non-crystalline Ga-Zn oxide of metal composition Ga:Zn = 2:1, O atom (bonded to 2 Ga and 1 Zn at 1.83 to 2.05 Å), non-defective cell, melt-quench realization 8; HSE06 on r2SCAN geometries (remark: such values missed their lab check; a learned potential made the glass; the sign means little, as η is near 1); C_Q(¹⁷O) 4.93 MHz
Hf diffusion along the Cu(111)/Ti-terminated TiN(111) coincidence interface, 4:3 coincidence cell, rotation angle 30°, TiN strained by -2.4% and -2.4%; r2SCAN meta-GGA (remark: this method missed its lab check; an idealized interface); energy change on segregation from the lowest-energy site in bulk Cu (negative if energetically favourable) -0.05 eV
non-crystalline Ga-Zn oxide of metal composition Ga:Zn = 1:1, Zn atom (bonded to 4 O; 3.73 Å from the defect) at an O vacancy holding one H (charge -1; as H on metal; the missing O was bonded to 2 Ga and 2 Zn; nearest metals Ga at 1.1 Å, Ga at 1.7 Å, Zn at 2.3 Å, Zn at 2.4 Å and Zn at 3.5 Å); r2SCAN meta-GGA (remark: such values missed their lab check; a learned potential made the glass; metals trap two of the electrons); C_Q(⁶⁷Zn) -14.9 MHz; asymmetry parameter of the nuclear quadrupole interaction 0.83
non-crystalline Ga₂O₃, O atom (bonded to 3 Ga; 3.88 Å from the defect) at an O vacancy (charge 0; the missing O was bonded to 3 Ga; nearest metals Ga at 1.4 Å, Ga at 1.6 Å, Ga at 2.3 Å, Ga at 3.1 Å and Ga at 3.6 Å); LAK on r2SCAN geometries (remark: such values missed their lab check; a learned potential made the glass); C_Q(¹⁷O) 5.99 MHz